According to HSE, CaMg5P4 (P-3m1) (+0.8% biaxial strain parallel to (0001)) (remark: without LO-TO splitting) has a highest phonon wavenumber at q = 0 (without LO–TO splitting) of 356 cm-1.
According to r²SCAN+D3(BJ), PH2F3 (Cmcm) (pressurized to 1 GPa) (remark: doubtful: it relaxed to a cell whose proportions differ from the given one's by over 8%; without LO-TO splitting) has a highest phonon wavenumber at q = 0 (without LO–TO splitting) of 2669 cm-1.
At the GGA-PBEsol level, PtGaGe (F-43m) (remark: without LO-TO splitting) shows a highest phonon wavenumber at q = 0 (without LO–TO splitting) of 166 cm-1.
At the SevenNet-l3i5 (machine-learned potential) level, Ta2Si3C5 (P3m1) (remark: without LO-TO splitting) shows a highest phonon wavenumber at q = 0 (without LO–TO splitting) of 842 cm-1.
According to r²SCAN, Cs2KRbPt2C4 (Cm) (-1% biaxial strain parallel to (010)) (remark: without LO-TO splitting) has a highest phonon wavenumber at q = 0 (without LO–TO splitting) of 1873 cm-1.
At the GGA-PBEsol level, ZrTiVN3 (P312) (remark: without LO-TO splitting) shows a highest phonon wavenumber at q = 0 (without LO–TO splitting) of 619 cm-1.
According to r²SCAN+D3(BJ), TaNbSb2O10 (Amm2) (remark: without LO-TO splitting) has a highest phonon wavenumber at q = 0 (without LO–TO splitting) of 988 cm-1.
At the r²SCAN level, MgCd3Te4 (P3m1) (uniaxial strain ε = +1% along [1-100]) (remark: without LO-TO splitting) shows a highest phonon wavenumber at q = 0 (without LO–TO splitting) of 257 cm-1.